DFT results

PBEsol ΔSCF on r2SCAN+rVV10 geometries gives a surface Hf atom (bonded to 6 O, and to O of the adsorbate; 1.8 Å below the adsorbate-free surface's top heavy atom; one of 2 alike) beside reacted CF3COOH (split into C2F3O2 (on Hf) and H (on O)) on hydroxylated (-111) face of monoclinic-phase HfO2 bearing 2.3 terminal and 2.3 bridging OH groups per square nanometer (surface concentration Γ = 0.76 nm⁻²) (remark: its lab check passed, but had no case like this; other products may be lower; less sure for a transition metal in a compound) a core-level Hf 4f7/2 binding-energy shift (relative to the substrate's own line) of 0.14 eV.